Calculated properties

The neutral point defect Cu_Zr in orthorhombic ZrMnCu₂S₄ [Fmm2, No. 42] (32-atom simulation cell) was studied in HSE06 (remark: doubtful), where its maximum spin magnetic moment on a single atom equals 4.363 μB.